Computed values

Within r²SCAN, an interstitial Ru atom in Al$_{3}$GaP$_{4}$ (#215) (an ordered alloy) is found to have a minimum Ru–Al interatomic distance in charge state +2 of 2.53 angstrom, a minimum Ru–Al interatomic distance in charge state +1 of 2.50 angstrom and a minimum Ru–Al interatomic distance in charge state 0 of 2.48 angstrom.